First-principles data

YSc4InN6 (Cm), +1% biaxial strain in the (100) plane by PBEsol → cell volume per atom 12.1 Å3/atom
ordered W0.5Mo0.5STe (P3m1), +3% biaxial strain in the (0001) plane by PBE+D3(BJ) → total energy per atom referenced to zero strain 23.43 meV atom⁻¹, half-trace of the in-plane stress tensor (compression negative) 5.841 GPa
ordered Hf0.5Zr0.5O2 (Pc), +0.5% uniaxial strain along [100] by PBE → a-axis length 5.201 Å, length of lattice vector b 5.218 Å, unit-cell parameter c 5.363 Å, crystal density 7.729 g cm⁻³, average nearest-neighbor distance 2.092 Å, minimum first-shell coordination distance d_min of Zr 2.056 Å
ordered GeS0.5Se0.5, two-dimensional crystal, +1% biaxial strain in its plane by PBEsol → total energy per atom referenced to zero strain 1.255 meV atom⁻¹, mean in-plane stress (σ_xx + σ_yy)/2 (negative in compression) 0.658 N/m
LiAgSe (P4/nmm), +2% biaxial strain in the (001) plane by revTPSS → total energy per atom referenced to zero strain 2.099 meV atom⁻¹, half-trace of the in-plane stress tensor (compression negative) 1.544 GPa
DyFe4Cd2 (I4/mcm) by PBE → cell volume per atom 17.6 Å3/atom
PtNi3Ge4 (Pm) by r2SCAN → D(E_F) 0.334 states/eV per atom
SnBiInSe4, two-dimensional crystal by SCAN (remark: doubtful) → valence band maximum below the vacuum level 5.90 eV